Simulation summary

Formula & Symmetry & Case & Method & Result \\
\hline
V2MoO6 & P42/mnm & (001) surface, 8.2 Å film & PBEsol+DMFT & largest persistent d-electron local moment in the paramagnet 0.505 μ_B; maximum instantaneous local moment of a d shell 1.667 μ_B; quasi-particle mass in units of the bare band mass 1.525 \\
AuGaSe$_2$ & I$\bar{4}$2m & (101) facet, d$_{slab}$ = 15.4 Å & DFT-PBEsol & VBM depth below vacuum 5.84 eV \\
FePd$_2$Ni$_6$ & C2/m & - & DFT-HSE06 & calculated band-gap energy 0.00 eV \\
PtPd & P$\bar{6}$m2 & (11$\bar{2}$0) facet, d$_{slab}$ = 12.2 Å & HLE17 & electron work function 5.67 eV \\